Mg₂CdHgTe₃Se (P1)
functional: DFT-PBEsol
incompressibility: 41 GPa

HgZn₂S₃ (Cm), As_{S} defect (next to 2 Hg and 2 Zn), 1 out of 15
functional: DFT (r2SCAN)
cell parameter a: 6.854 Å
unit cell dimension b: 11.88 Å
c: 3.858 Å
average bond length at the dopant site (4 nearest neighbors): 2.486 Å
lattice volume change on a per-atom basis: 0.744 %

RbRuF₆ (R3̄m)
functional: hybrid DFT (HSE06)
average volume per atom: 17.4 Å3/atom

CaCu₄Zn₂ (I4/mmm), (101) surface plane, 11.7 Å thick layer
functional: DFT (r2SCAN)
surface energy γ: 1.36 J m-2

SrAl4Ga2 (Pmm2)
functional: r2SCAN-L
remark: doubtful: it includes the strain energy of another functional's geometry
energy of mixing ΔE_mix (reference states: SrGa₆ and SrAl₆, both in space group P4/mmm): -24.63 meV/atom

La8Ge5Sn (I-4)
functional: DFT-PBEsol
D(E) averaged from about 0.4 eV below to about 0.4 eV above EF: 0.621 states/eV per atom

ZnO, Au_{Zn} defect, 1 out of 18
functional: DFT-PBEsol
total magnetic moment per cell: 0.926 μ_B
largest atomic spin magnetic moment: 0.231 μ_B

Al₂PAs (C222), Si_{As} defect (site 1 of 2), 1 out of 12
functional: DFT (r2SCAN)
cell parameter a: 5.606 Å
unit cell dimension b: 16.69 Å
c: 5.568 Å
average bond length at the dopant site (4 nearest neighbors): 2.432 Å
lattice volume change on a per-atom basis: 0.161 %

Ba₂Sr₄Bi₃O₂ (I4/mmm), (100) surface plane, 7.6 Å thick layer
functional: hybrid DFT (HSE06)
work function φ: 2.95 eV

Pb₂CdSSe₂ (Imm2), neutral Cdᵢ defect, 30-site supercell, all Δμ = 0 relative to the elemental phases
functional: DFT (LDA)
remark: doubtful: it includes the strain energy of another functional's geometry
formation enthalpy: 1.11 eV

anti-rutile Ti₂N
functional: DFT (r2SCAN)
cell parameter a: 4.935 Å
c: 3.023 Å
observed: a = 4.945, c = 3.034 Å (rutile)

Hf₆GeAs₂ (P31m), Zr_{Hf} defect (12-fold site), 1 out of 18
functional: MACE-MPA-0 (machine-learned potential)
ΔE_sub: -0.16 eV

Ba₂FeNbO₆ (Fm3̄m), Cl_{O} defect, 1 out of 24
functional: hybrid DFT (HSE06)
remark: not the ground state
total magnetic moment per cell: 19 μ_B
largest atomic spin magnetic moment: 4.106 μ_B

CdZnS2 (Pna21), (100) surface, 10.2 Å film
functional: WC
electron affinity χ: 4.30 eV

Ca₄RhAu₃ (R3̄m)
functional: hybrid DFT (HSE06)
remark: doubtful: it includes the strain energy of another functional's geometry
E_form: -0.63 eV/atom

Sc₃RuRh₂Ga₃ (P6̄2m), (101̄0) surface plane, 18.9 Å thick layer
functional: DFT-PBEsol
work function φ: 3.96 eV

PdIn (P6/mmm), neutral Pd interstitial, 36-atom cell
functional: DFT (r2SCAN)
maximum displacement of a host atom from its unrelaxed position: 0.295 Å

HfTi2V2N5 (I4/mmm), (110) surface, 6.3 Å film
functional: DFT-PBEsol
D(E) averaged from about 0.2 eV below to about 0.2 eV above EF: 0.632 states/eV per atom

MgAu₆ (P4/mmm), In_{Au} defect (8-fold site), 1 out of 24
functional: DFT-PBEsol
ΔE_sub: -0.77 eV

CdSn4Te5 (I4)
functional: DFT-PBEsol
softest optical mode frequency at q = 0 (negative if unstable): 17.49 1/cm

YRh₂Bi₂ (Pmmn)
functional: PET-MAD-S 1.6 (machine-learned potential)
incompressibility: 92 GPa

Li₂ReBr₆ (P3̄1m), sheet, layer count 2
functional: hybrid DFT (HSE06)
remark: not the ground state
electron affinity χ: 4.72 eV

Pb₂CdSnSe₄ (R3m), (112̄0) surface plane, 6.3 Å thick layer
functional: hybrid DFT (HSE06)
E_vac − E_VBM: 4.88 eV

CrIr3 (P63/mmc), (0001) surface, 4.3 Å film
functional: PBEsol+SOC
work function φ: 5.13 eV